HSE06 predicts that Ga_Hf point defect close to the interface of amorphous HfO2 on amorphous InGaZn4O7 (a-HfO2 side, 6.1 Å from interface 1, site with 7 O nearest neighbors) (remark: one site in one model; a metastable level; includes a wider rearrangement of the stack; this method missed its lab check) has a +1/0 CTL referenced to the VBM of amorphous InGaZn4O7 of 2.09 eV, a trap depth below the conduction band of amorphous InGaZn4O7, +1/0 transition of 0.39 eV, a +1/0 CTL referenced to the VBM of amorphous HfO2 of 1.97 eV and a trap depth below the conduction band of amorphous HfO2, +1/0 transition of 3.59 eV.
HSE06 predicts that vacant O site near the boundary between non-crystalline Al2O3 and non-crystalline InGaZn4O7 (a-Al2O3 side, 3.0 Å from interface 2, site with 3 Al nearest neighbors) (remark: one site in one model; one charge is only metastable; this method missed its lab check) has a +1/0 CTL referenced to the VBM of amorphous InGaZn4O7 of 2.53 eV, a trap depth below the conduction band of amorphous InGaZn4O7, +1/0 transition of -0.06 eV, a +1/0 CTL referenced to the VBM of amorphous Al2O3 of 2.47 eV and a trap depth below the conduction band of amorphous Al2O3, +1/0 transition of 2.97 eV.